Calculated properties

Formula, Theory, Remark, Result
pseudomorphic Co on Rh(100), rev-vdW-DF2, the same calculation in r2SCAN+rVV10 missed its lab check on wetting, "ΔE per atom for adding monolayer 1 from unstrained bulk metal (< 0 for wetting) 0.18 eV; formation energy per atom of monolayer 2 relative to the unstrained bulk metal 0.03 eV; formation energy per atom of monolayer 3 relative to the unstrained bulk metal 0.10 eV; excess surface energy of the monolayer-covered substrate over the bare substrate, bulk-metal reference 0.39 J/m^2; first-layer binding energy per atom with respect to isolated gas-phase atoms (positive if bound) 4.99 eV; energy per film atom to move the first monolayer from on top of the substrate to just below its top layer -0.06 eV"
pseudomorphic Zn overlayer on Ta(110), RPBE, the same calculation in r2SCAN+rVV10 missed its lab check on wetting, "ΔE per atom for adding monolayer 1 from unstrained bulk metal (< 0 for wetting) -0.54 eV; formation energy per atom of monolayer 2 relative to the unstrained bulk metal -0.01 eV; formation energy per atom of monolayer 3 relative to the unstrained bulk metal 0.02 eV; excess surface energy of the monolayer-covered substrate over the bare substrate, bulk-metal reference -1.10 J/m^2; first-layer binding energy per atom with respect to isolated gas-phase atoms (positive if bound) 1.28 eV; energy per film atom to move the first monolayer from on top of the substrate to just below its top layer 1.12 eV"
pseudomorphic Rh on Ag(111), rev-vdW-DF2, the same calculation in r2SCAN+rVV10 missed its lab check on wetting, "ΔE per atom for adding monolayer 1 from unstrained bulk metal (< 0 for wetting) 1.09 eV; formation energy per atom of monolayer 2 relative to the unstrained bulk metal 0.14 eV; formation energy per atom of monolayer 3 relative to the unstrained bulk metal 0.19 eV; excess surface energy of the monolayer-covered substrate over the bare substrate, bulk-metal reference 2.40 J/m^2; first-layer binding energy per atom with respect to isolated gas-phase atoms (positive if bound) 5.02 eV; energy per film atom to move the first monolayer from on top of the substrate to just below its top layer -0.44 eV"
pseudomorphic Cu on W(100), rev-vdW-DF2, the same calculation in r2SCAN+rVV10 missed its lab check on wetting, "ΔE per atom for adding monolayer 1 from unstrained bulk metal (< 0 for wetting) -0.52 eV; formation energy per atom of monolayer 2 relative to the unstrained bulk metal -0.23 eV; formation energy per atom of monolayer 3 relative to the unstrained bulk metal 0.19 eV; excess surface energy of the monolayer-covered substrate over the bare substrate, bulk-metal reference -0.83 J/m^2; first-layer binding energy per atom with respect to isolated gas-phase atoms (positive if bound) 4.12 eV; energy per film atom to move the first monolayer from on top of the substrate to just below its top layer 1.60 eV"
"coherent Fe/TiN(100) film-substrate system, with Fe strained to the bare substrate", DFT-PBEsol, the same calculation in r2SCAN+rVV10 missed its lab check on wetting, "ΔE per atom for adding monolayer 1 from unstrained bulk metal (< 0 for wetting) 1.47 eV; formation energy per atom of monolayer 2 relative to the unstrained bulk metal -0.50 eV; formation energy per atom of monolayer 3 relative to the unstrained bulk metal 0.24 eV; excess surface energy of the monolayer-covered substrate over the bare substrate, bulk-metal reference 2.63 J/m^2; first-layer binding energy per atom with respect to isolated gas-phase atoms (positive if bound) 4.19 eV"
pseudomorphic Ni on fcc Co(111), r2SCAN+rVV10, this method missed its lab check on wetting, "ΔE per atom for adding monolayer 1 from unstrained bulk metal (< 0 for wetting) -0.17 eV; formation energy per atom of monolayer 2 relative to the unstrained bulk metal 0.09 eV; formation energy per atom of monolayer 3 relative to the unstrained bulk metal -0.03 eV; excess surface energy of the monolayer-covered substrate over the bare substrate, bulk-metal reference -0.50 J/m^2; first-layer binding energy per atom with respect to isolated gas-phase atoms (positive if bound) 5.01 eV; energy per film atom to move the first monolayer from on top of the substrate to just below its top layer 0.24 eV"
pseudomorphic Ir on W(110), r2SCAN+rVV10, this method missed its lab check on wetting, "ΔE per atom for adding monolayer 1 from unstrained bulk metal (< 0 for wetting) -0.58 eV; formation energy per atom of monolayer 2 relative to the unstrained bulk metal 0.60 eV; formation energy per atom of monolayer 3 relative to the unstrained bulk metal 0.29 eV; excess surface energy of the monolayer-covered substrate over the bare substrate, bulk-metal reference -1.33 J/m^2; first-layer binding energy per atom with respect to isolated gas-phase atoms (positive if bound) 8.16 eV; energy per film atom to move the first monolayer from on top of the substrate to just below its top layer 0.71 eV"
pseudomorphic Ti overlayer on Au(110), RPBE, the same calculation in r2SCAN+rVV10 missed its lab check on wetting, "ΔE per atom for adding monolayer 1 from unstrained bulk metal (< 0 for wetting) 0.14 eV; formation energy per atom of monolayer 2 relative to the unstrained bulk metal 0.39 eV; formation energy per atom of monolayer 3 relative to the unstrained bulk metal -0.43 eV; excess surface energy of the monolayer-covered substrate over the bare substrate, bulk-metal reference 0.18 J/m^2; first-layer binding energy per atom with respect to isolated gas-phase atoms (positive if bound) 4.67 eV; energy per film atom to move the first monolayer from on top of the substrate to just below its top layer -0.83 eV"